Tl3Na2Br5 (C2/m) by GGA-PBEsol => transverse speed of sound in a polycrystal 1.219 km/s, elastic Debye temperature 128.5 K
Pb7Y4Ge (Cm) by MACE-MPA-0 (machine-learned potential) => transverse speed of sound in a polycrystal 1.645 km/s, elastic Debye temperature 179.6 K
Ga3Al3P4As2 (P3m1) by GGA-PBEsol => transverse speed of sound in a polycrystal 3.542 km/s, elastic Debye temperature 424.0 K
RhCoSi4 (P4/mmm) by GGA-PBEsol => transverse speed of sound in a polycrystal 3.252 km/s, elastic Debye temperature 456.0 K